| Formula | Space group | System | Method | Remark | Result |
|---|---|---|---|---|---|
| SnNi4Nd | Cmmm | - | PBEsol+DMFT | - | maximum PM-phase persistent d-shell moment 0.095 μ_B; largest instantaneous d-shell magnetic moment 1.006 μ_B; effective mass enhancement 1.413 |
| ScBi2TiO6 | R3 | on the lattice of TiBi2FeO6 | PBEsol+DMFT | - | maximum PM-phase persistent d-shell moment 0.630 μ_B; largest instantaneous d-shell magnetic moment 1.321 μ_B; effective mass enhancement 2.577 |
| Pt3NiCo4 | Cm | - | PBEsol+DMFT | - | maximum PM-phase persistent d-shell moment 1.296 μ_B; largest instantaneous d-shell magnetic moment 1.790 μ_B; effective mass enhancement 2.604 |
| BaPdS3 | P63/mmc | - | PBEsol+DMFT | - | maximum PM-phase persistent d-shell moment 0.031 μ_B; largest instantaneous d-shell magnetic moment 0.940 μ_B |
| HfTiBr6 | Fm-3m | - | PBEsol+DMFT | not the ground state | maximum PM-phase persistent d-shell moment 1.934 μ_B; largest instantaneous d-shell magnetic moment 2.099 μ_B |
| FeRbCl3 | Pm-3m | - | PBEsol+DMFT | - | maximum PM-phase persistent d-shell moment 3.854 μ_B; largest instantaneous d-shell magnetic moment 3.873 μ_B |
| Ni5PdPtCo | P4/mmm | +1% uniaxial strain along [110], other dimensions held | PBEsol+DMFT | - | maximum PM-phase persistent d-shell moment 1.589 μ_B; largest instantaneous d-shell magnetic moment 1.869 μ_B |
| Ni2PtFe2Mn | P4mm | +1% biaxial strain in the (001) plane | PBEsol+DMFT | - | maximum PM-phase persistent d-shell moment 3.449 μ_B; largest instantaneous d-shell magnetic moment 3.628 μ_B |